DFT results

Task: estimate the r2SCAN meta-GGA result for AlIn4P4Sb [#44] ((001) in-plane biaxial strain of +3%) (remark: doubtful).
Answer: k (589 nm) 0.490